DFT results

formula, case, theory, remark, work function φ [eV]
TaSnS₄, two-dimensional (2D) nanosheet, PBEsol+SOC, -, 5.53
ZrTe₂, "two-dimensional (2D) nanosheet, ε_biax = +0.75% in plane", rSCAN, -, 5.00
VTe2, sheet, HSE, doubtful: this k-mesh is coarse for a metal, 5.28
ReSSe, two-dimensional (2D) nanosheet, GGA-PBEsol, -, 4.26
HfSnS₂Se₂, two-dimensional (2D) nanosheet, r²SCAN, -, 6.16
ordered PdSe₀.₅Te₀.₅, "two-dimensional (2D) nanosheet, in the Ni₂SeTe lattice", optB88-vdW, doubtful, 5.47
ZrSnTe₄, two-dimensional (2D) nanosheet, GGA-PBEsol, -, 5.20
NiNbSe4, sheet, GGA-PBEsol, -, 5.12
TiMo3Se4Te4, sheet, HSE, doubtful: this k-mesh is coarse for a metal, 5.57
ordered ZrSSe₀.₅Te₀.₅, "two-dimensional (2D) nanosheet, in the Mo₂S₂SeTe lattice", LDA, doubtful, 4.84
SbInSe₂Te, two-dimensional (2D) nanosheet, GGA-PBE, -, 5.52
TaMoS₄, two-dimensional (2D) nanosheet, PBE+SOC, -, 5.94
MgP₂ZrS₆, two-dimensional (2D) nanosheet, LDA, "doubtful: the cells may be in different spin or electronic states, so their differences needn't come from the stated change", 4.54
ZrSnSe₄, "two-dimensional (2D) nanosheet, uniaxially strained in-plane by +4.8%, normal to a shortest lattice vector, remaining dimensions unchanged", RPBE, -, 5.90
GeSb2S4, "sheet, on the lattice of GeSb2Se4", rev-vdW-DF2, doubtful, 6.37
VNbS₄, "two-dimensional (2D) nanosheet, ε_biax = +2% in plane", optB86b-vdW, doubtful, 6.13
TaWS₄, two-dimensional (2D) nanosheet, RPBE, -, 5.75
TiSSe, "two-dimensional (2D) nanosheet, uniaxially strained in-plane by +2.4%, normal to a shortest lattice vector, remaining dimensions unchanged", revPBE, -, 5.37
TiPtS₂Te₂, two-dimensional (2D) nanosheet, r²SCAN, doubtful, 4.54
Mo₂ReS₃Se₃, "two-dimensional (2D) nanosheet, ε_biax = -0.75% in plane", r²SCAN, doubtful, 4.12
MnCuSSe, two-dimensional (2D) nanosheet, HSE, not the ground state; doubtful: this k-mesh is coarse for a metal, 5.67
NiSe, two-dimensional (2D) nanosheet, GGA-PBE, -, 4.64
CuSnO₂, "two-dimensional (2D) nanosheet, uniaxial ε = +1% along the shortest lattice translation", PBE+D3(BJ), doubtful, 4.93
CoNbS₄, two-dimensional (2D) nanosheet, LDA, -, 5.32
VS₂, two-dimensional (2D) nanosheet, LDA, doubtful, 6.23
SnMoS2Se2, sheet, WC, -, 5.55
IrO₂, "two-dimensional (2D) nanosheet, ε_biax = +0.5% in plane", r²SCAN, -, 6.67
CoBr₂, "two-dimensional (2D) nanosheet, in the CoCl₂ lattice", LDA, doubtful, 4.68
Pt₃Te₂, "two-dimensional (2D) nanosheet, ε_biax = +1% in plane", revPBE, -, 3.90
VSn2S6, "sheet, -1% biaxial strain in its plane", GGA-PBEsol, -, 5.97
Hf4S4Te3Se, sheet, GGA-PBEsol, -, 4.73
GeSb₂Se₄, "two-dimensional (2D) nanosheet, in-plane uniaxial ε = +2%, ⊥ shortest lattice translation", rev-vdW-DF2, doubtful, 5.10